At the finite-field PBEsol level, those unreacted N-H bonds that were held in place (15 per cell) around the step N-HfCl(NH2)2* + NH3 → N-Hf(NH2)3* + HCl (earlier: HfCl4 binds at N-H and loses Cl as HCl, then NH3 replaces the grafted group's Cl with NH2, releasing HCl (twice)) on (0001) surface of β-Si<sub>3</sub>N<sub>4</sub> bearing 6.0 NH<sub>2</sub> and 6.0 NH per square nanometer (lateral cell size 1.5 nm²) (remark: not checked against measurements; the product may have lower forms; each bond is taken as a local mode) shows a sum of the infrared intensities of their stretching vibrations after the step, for light polarized along the surface normal of 148 km/mol.
At the finite-field PBEsol level, those unreacted Ge-H bonds that were held in place (4 per cell) around the step O-H* + SiMe3(NMe2) → O-SiMe3* + HNMe2 on Ge(100)-(2×1) with coadsorbed OH and H (one pair per dimer, all OH along one edge of the dimer row) (lateral cell size 1.3 nm²) (remark: not checked against measurements; the product may have lower forms; each bond is taken as a local mode) shows a sum of the infrared intensities of their stretching vibrations after the step, for light polarized along the surface normal of 68 km/mol.
At the finite-field PBEsol level, those unreacted Si-H bonds that were held in place (9 per cell) around the step Si2H6(g) → Si2H5* + H* (at two bonded surface atoms (bare Ge and bare Ge)) on otherwise H-saturated Si(110) surface (lateral cell size 1.3 nm²) (remark: not checked against measurements; the product may have lower forms; each bond is taken as a local mode) shows a sum of the infrared intensities of their stretching vibrations after the step, for light polarized along the surface normal of 53 km/mol.